Calculated properties

1. monoclinic HfO2, Y-Ti pair (Y_{Hf}–Ti_{Hf}), ground-state structure at each charge state q: DD-r2SCAN (remark: the pair may not be bound; not checked against measurements) (2−/−) level relative to the valence band maximum 4.43 eV, shift per unit pressure of the (-1/-2) defect level measured from the valence band edge, ET − EV 26 meV/GPa, d(EC − ET)/dp, -1/-2 level -18 meV/GPa
2. monoclinic ZrO2, Ge-C pair (Ge_{Zr}–C_{O}), charge +1, spin 1/2, on the O site with 4 Zr at a mean 2.21 Å, about C1 symmetry, nucleus: O with 3 Zr at 2.01 to 2.16 Å, 3.11 Å from the atom with the most spin: DD-PBE0 on HSE06 geometries (remark: this charge is never the stable one; the sign means little, as η is near 1) ¹⁷O quadrupole coupling constant 0.45 MHz
3. a bilayer of boron phosphide on WSSe (Se-W-S from the bottom) sliding from AbA Ba to AbA Cb stacking, sites lettered from the bottom, anions in capitals, strained to a common lattice: HSE06-D3(BJ) on r2SCAN+rVV10 geometries (remark: not checked against measurements) electrostatic potential step change (top − bottom, in vacuum) 135.9 mV, switchable 2D polarization (half the absolute change in out-of-plane dipole moment per unit area) 0.602 pC/m
4. second intermediate in the aqueous cleavage of the Ge-O bond of Ge(OH)F2-OSiH3 (a cluster model of SiGe's oxide) by H3PO4, 3 further explicit waters, etchant at 1 mol/L, associative path; at this point: adduct: ωB97M-V/SMD//B3LYP-D4 Ge(central)–O(leaving) Wiberg index 0.55, IAO atomic charge at the Ge centre 1.78 e, IAO charge on the leaving O -0.96 e
5. clean AlN(10-10), ordered monolayer of the phosphonic acid C12H27O3P (R-PO(OH)2 → RPO3H* + H*, R = dodecyl, H* on a surface anion), coverage 2.59 molecules nm⁻², 2 per surface cell: rev-vdW-DF2 (remark: protons moved, so the layer isn't quite the equation's product) number of tail bonds in the gauche conformation 0 per cell, average number of molecule–surface bonds 2 per molecule, average O–Al bond length (molecule–surface) 1.76 Å
6. α-cristobalite SiO2(101) surface with 4.9 single silanol groups per nm², band of the antisymmetric C-H stretch of CH2 bonded to C and N (one mode per cell) at the reacting site after the step O-H* + Hf(NEt2)4 → O-Hf(NEt2)3* + HNEt2, simulation cell of 1.6 nm²: DFT-PBEsol (remark: such values missed their lab check in r2SCAN+rVV10; the product may have lower forms) harm. freq. 2974 1/cm
7. CoSi2 (Fm-3m), interstitial F, another low site, F next to 2 Si, host Co displaced off the lattice sites, 1.07 Å from the nearest ideal Co site: DFT (r2SCAN) (remark: not checked against measurements) relative energy above the r2SCAN lowest-energy site, where F has 2 Si nearest neighbors and host Co atoms are relaxed off their lattice sites, no ZPE 0.08 eV
8. H atom transfer from adsorbed SiH2 to the Si-terminated (112) surface of tetragonal MoSi2, leaving SiH*: harmonic transition-state theory on rev-vdW-DF2 (remark: this method missed its lab check on barriers; the surface itself rearranges) log10 of the reverse rate coefficient in s⁻¹ per surface site at 300 °C, for unit coverages of the reacting species 6.2
9. wurtzite GaN (P63mc), Li on Ga's site next to interstitial H, charge +1, spin 1, about Cs symmetry, nucleus: Ga with 4 N at 1.91 to 1.96 Å, 3.84 Å from the atom with the most spin, mean of 2 alike: PBEsol on HSE06 geometries (remark: the isotropic part lacks core polarization) A_iso(⁶⁹Ga) -14.2 MHz, axial hyperfine coupling constant b of ⁶⁹Ga (with A∥ = a + 2b) 1.03 MHz
10. Be-substituted polar orthorhombic HfO2 with Be on 3.12% of cation sites and 1.56% of the O sites vacant to compensate it, (111) film, -2% biaxial strain, one Hf31BeO63 SQS: r2SCAN+rVV10 (remark: not checked against measurements) εr^S (static, mean) 19.7, through-thickness static dielectric constant at fixed strain 21.3, average high-frequency dielectric constant ε∞ 4.68, low-frequency dielectric constant along [100], the long axis, at constant strain 17.6, clamped static relative permittivity along b 21.0, ε33^S (static, polar axis c) 20.5
11. Si_Ti in the TiN(001)/a-Al2O3/TiN(001) stack with 5.2 excess O per nm², distance to the outermost electrode plane 1.0 Å, interface 1, neighbours: 5 N, 1 O, sheet density 8.6×10¹³ cm⁻²: DFT-PBEsol (remark: one site in one model; the defect moves or rebonds away from this site; not checked against measurements) defect formation energy at the electrode's Fermi energy, with chemical potentials taken from Si and hcp Ti 3.01 eV
12. amorphous InGaZnO4 of low density (5.53 g/cm³), O atom (of those within 4 Å) whose 1s level changes most at an O vacancy (charge 0): LAK on r2SCAN geometries (remark: such values missed their lab check; a learned potential made the glass; some sites may ionize in a larger cell; some sites include a lasting rearrangement of the glass) average absolute ¹⁷O quadrupole coupling constant C_Q for 32 sites 4.06 MHz, 32-site minimum of the magnitude of C_Q = eQV_zz/h for O-17 1.91 MHz, unsigned ¹⁷O QCC (C_Q), max. over 32 sites 5.71 MHz, 1σ spread in the magnitude of C_Q(¹⁷O) across 32 sites 0.89 MHz, 5-site mean of the magnitude of C_Q = eQV_zz/h for O-17 bound to 2 In and 1 Ga 4.48 MHz
13. amorphous In-Ga oxide (In:Ga = 1:5), Ga atom (with a share of the trapped electrons; neighbours O at 1.89, 1.89 and 1.94 Å; nearest metal Ga at 2.49 Å; 4.55 Å from the defect) at an O vacancy holding one H (charge -1; as H on metal; the missing O was bonded to 3 Ga; nearest metals Ga at 1.6 Å, Ga at 1.8 Å, Ga at 2.5 Å, Ga at 3.4 Å and Ga at 3.6 Å): LAK on r2SCAN geometries (remark: such values missed their lab check; a learned potential made the glass; metals trap two of the electrons, and in HSE06 such forms are almost never as stable as charge +1) ⁷¹Ga quadrupolar coupling constant C_Q 16.4 MHz, EFG asymmetry parameter η 0.66
14. Al3Nb (I4/mmm), solute Au atoms, chemical potentials bounded by the elemental phases or spontaneous vacancy formation, competing compounds not considered: PBEsol on r2SCAN geometries (remark: the same calculation in r2SCAN missed its lab check) equilibrium Ea for Al-vacancy-assisted diffusion from the ground-state site, Nb-rich 3.54 eV, equilibrium Ea for Al-vacancy-assisted diffusion from the ground-state site, Al-rich 4.15 eV
15. reaction TiF4* → TiF3* + F* on Al-terminated γ-TiAl(110) precovered with 17.5 Al per nm², A = 1.37 nm²: optB88-vdW//rev-vdW-DF2 (remark: the same calculation in rev-vdW-DF2 missed its lab check on clean surfaces' barriers; the saddle has no imaginary mode on a rigid slab) activation energy from the adsorbed reactant 0.72 eV, ETS relative to the gas-phase reactant -1.03 eV, ΔETS relative to the clean surface (gas-phase reference for both) 0.55 eV
16. clean (110)-oriented GaAs surface, reaction NH3(g) → NH2* + H* (dissociative adsorption; NH2 goes to the Ga atom and H to the As atom) at two bonded surface atoms (bare Ga and bare As), surface supercell of 1.35 nm²: transition-state theory on RPBE//r2SCAN+rVV10 (remark: r2SCAN+rVV10 missed its lab check on barriers) log10 of the reaction rate per free site in s⁻¹ from the gas at 1 Torr and 400 °C -7.6, log10 of the reaction rate per free site in s⁻¹ from the gas at 1 Torr and 550 °C -5.7, log10 of the reaction rate per free site in s⁻¹ from the gas at 1 Torr and 700 °C -4.4, log10 of the rate coefficient in s⁻¹ for crossing the barrier out of the adsorbed state at 400 °C -1.4, log10 of the rate coefficient in s⁻¹ for crossing the barrier out of the adsorbed state at 550 °C 1.2, log10 of the rate coefficient in s⁻¹ for crossing the barrier out of the adsorbed state at 700 °C 3.1
17. Ru(0001), with a full layer of H in fcc hollows, surface Ru atom (bonded to 3 H and 9 Ru, and to Si of the adsorbate; 0.2 Å above the adsorbate-free surface's top heavy atom) beside intact adsorbed SiCl2, coverage 0.99 per nm²: r2SCAN ΔSCF on r2SCAN+rVV10 geometries (remark: its lab check passed, but had no case like this; a bond of the surface opens) Ru 3d5/2 binding energy (referenced to the Fermi level, calibrated to one measured line) 280.02 eV, Ru 3d5/2 core-level shift with respect to the substrate line 0.03 eV, Ru 3d5/2 XPS shift due to initial-state effects, measured from the substrate's own peak -0.06 eV, final-state term of ΔEB(Ru 3d5/2) relative to the substrate peak 0.09 eV
18. AlP (F-43m) with S replacing 1.56% of the P atoms (3.8×10²⁰ cm⁻³), neutral dopants in a periodic supercell, undoped r2SCAN lattice parameters, without SOC: LAK on r2SCAN geometries (remark: not checked against measurements) number of conduction electrons per impurity atom 1
19. Ge (Fd-3m), Ge-site In at a perfect (undissociated) screw dislocation, Burgers vector 1/2⟨110⟩, line along ⟨110⟩, core structure: glide set, reconstructed with a double period, one defect per 16.1 Å of line: DFT (r2SCAN) distance between In and its closest neighboring atom at the core, charge -1 2.56 Å, Löwdin atomic charge of In at the dislocation core (defect charge state -1) 0.08 e, separation between the most favourable binding site and the centre of the dislocation core in charge state -1 1.0 Å, percentage excess in Voronoi volume, in the pristine core, at its preferred site in charge state -1 5.5 %
20. pristine Al(111), surface Al atom (bonded to 9 Al, and to C of the adsorbate; 0.3 Å above the adsorbate-free surface's top heavy atom) beside intact adsorbed hexafluorobutadiene, adsorption density 0.91 nm⁻²: r2SCAN+rVV10 (remark: at best metastable, as a reacted form is lower) d_min(Al–Al) 2.83 Å, max. Al-Al bond distance 3.01 Å, r(Al_surf–C_ads) 2.10 Å
21. beta-Ga2O3 (C2/m), Ca on Ga's site next to a vacancy of O, charge +3, spin 1, on the Ga site with 4 O at a mean 1.84 Å and the O site with 3 Ga at a mean 1.91 Å, about C1 symmetry, nucleus: O with 3 Ga at 1.85 to 1.98 Å, 2.59 Å from the atom with the most spin: hybrid DFT (HSE06) p-orbital spin population in the atom's PAW sphere 0.094 electrons
22. orthorhombic Sb2S3, interstitial Ta, chemical potentials referenced to the elemental phases: rev-vdW-DF2 with HSE06 band edges (remark: a lower state may be missing; an unsure finite-size correction; not checked against measurements) defect formation energy E^f for a mid-gap Fermi level -0.28 eV, lowest-formation-energy charge state at midgap 5 e
23. CH3O adsorbed on Rh(211) precovered with 1.7 (Cp) per nm², 1.78 nm² cell: rev-vdW-DF2 (remark: the search may have missed a lower arrangement of the layer) minimum bond length from adsorbed-species oxygen to surface rhodium 2.07 Å, d_C–H of the adsorbed species 1.10 Å, d_C–O of the adsorbed species 1.43 Å
24. TiBr4 on H-covered, Si-terminated TiSi2(111) (C54 phase, H coverage 17.6 nm⁻²), A = 1.36 nm²: optB88-vdW//rev-vdW-DF2 (remark: the same calculation in rev-vdW-DF2 missed its lab check on clean surfaces; the surface itself rearranges; an adsorbed state may be short-lived; the layer has a lower arrangement that the search missed; the search may have missed a lower arrangement of the layer; may include a further rebuilding of the surface) adsorption energy E_ads (negative = bound) -0.64 eV
25. aluminum- and yttrium-doped HfO2 in the nonpolar Pbcn o-phase (3.12% and 3.12% of cation sites, respectively) with a compensating oxygen deficiency of 1.56% of the O sites, zero stress, one Hf30AlYO63 special quasirandom structure (SQS): DFT (r2SCAN) (remark: not checked against measurements) theoretical VBM–CBM gap (counting any defect levels) 4.47 eV
26. zircon-type ZrSiO4, Y-Al pair (Y_{Zr}–Al_{Si}), charge -1, spin 1/2, about Cs symmetry, nucleus: Zr with 8 O at 2.11 to 2.28 Å, 2.28 Å from the atom with the most spin: hybrid DFT (HSE06) (remark: the isotropic part lacks core polarization) axial hyperfine parameter b of ⁹¹Zr (defined by A∥ = a + 2b) 0.40 MHz
27. Ta at the coherent twin boundary of a Σ3 (111)[1-10] symmetric tilt bicrystal of fcc Ir, occupying Ir lattice sites, 1.3 solutes per nm²: PBEsol + Landauer transport (remark: the same calculation in r2SCAN missed its lab check on pure metals' clean boundaries; may not be converged) ΔRA relative to the clean boundary 0.0818 fΩ m², AR 0.178 fΩ m², mean electron reflection probability 25.5 %, Landauer conductance divided by cross-sectional area 1.428 ×10¹⁵ S/m²
28. SiO2 on pseudomorphic Si0.5Ge0.5(001) with the in-plane lattice constant of Si, Si dangling bond (backed by two Si and one Ge, a centre of the Pb family) near the interface, 0.9 Å into the Si0.5Ge0.5 from interface 1, total charge 0, reaction: Si-H + HF → Si-F + H2: RPBE (remark: one path at one site in one model; not checked against measurements) initial-state energy relative to the isolated neutral passivated site and gas-phase HF 0.15 eV, transition state (TS) energy with the non-interacting neutral passivated defect and HF gas molecule as the reference 1.54 eV, ΔE(∞), reactants and products each at infinite separation -0.77 eV
29. bare (0001) β-Si3N4, surface Si atom (bonded to 3 N, and to Cl of the adsorbate; 0.3 Å below the adsorbate-free surface's top heavy atom; Si-N 1.70 to 1.76 Å, Si-adsorbate Cl 2.08 Å; one of 2 alike) beside intact adsorbed Si2Cl6, adsorption density 0.67 nm⁻²: PBEsol ΔSCF on r2SCAN+rVV10 geometries (remark: its lab check passed, but had no case like this; the surface is metastable, as it has a lower form; partly dissociated, with a bond stretched by over 18%; at best metastable, as a reacted form is lower) Si 2p3/2 binding energy (referenced to the vacuum level of the adsorbate-free surface, calibrated to one measured line) 107.70 eV, Si 2p3/2 core-level shift with respect to the substrate line 0.97 eV
30. α-Al2O3 (R-3c), Si-C pair (Si_{Al}–C_{Al}), defect charge +1, C3 point symmetry: RPBE at r2SCAN's lattice interatomic distance d_C–O from the defect C, averaged over 3 adjacent O atoms 1.402 Å, interatomic distance d_Si–O from the defect Si, averaged over 3 adjacent O atoms 1.767 Å
31. amorphous SiO2 (OH/Si = 1/6, modeled as Si36O75H6), reaction Si-OH + H2S → Si-SH + H2O of one molecule with one Si-OH bond, at one 1.61 Å bond picked for a low transition state, with the attacked Si bonded to 4 O, and the leaving O to 1 H and 1 Si at an angle of 125° to the bond, in the product: r2SCAN+rVV10 (remark: the glass is a bond-switching model) r(Si_attacked–S_molecule) 2.09 Å
32. Si0.5Ge0.5(100) with Si–OH and Ge–H on every dimer, alternating sides along the dimer row, Si atom (in C3H9Si; bonded to 3 C, and to O of the surface) of reacted SiHMe3 (split into C3H10OSi (with OH from the slab, with no bond to the surface) and H (on Si)), adsorption density 0.82 nm⁻²: PBEsol ΔSCF on r2SCAN+rVV10 geometries (remark: not checked against measurements; one random arrangement of the alloy; other products may be lower) core-level Si 2p3/2 binding-energy shift (relative to Si bonded to H and 3 C in gaseous SiHMe3) -0.90 eV